We ran r2SCAN with half a core hole on an O atom (neighbours Ga at 1.84 Å (which has 4 O), Zn at 1.91 Å (4 O), In at 2.00 Å (5 O)) in low-density amorphous structure of InGaZnO$_4$ at 4.75 grams per cubic centimetre (quenched structure 7, no defects, broadening of 1 eV, energy axis shifted so the ZnO peak matches experiment) (remark: such values missed their lab check; a learned potential made the glass) and found that its onset of the O K-edge absorption (where the cross-section reaches 0.25 Mb) is 531.86 eV, its centroid of the O K-edge absorption (over 528 to 548 eV) is 539.03 eV, its peak energy of the O K-edge absorption (1st of 3 peaks) is 535.0 eV, its peak energy of the O K-edge absorption (2nd of 3 peaks) is 536.9 eV and its peak energy of the O K-edge absorption (3rd of 3 peaks) is 540.6 eV.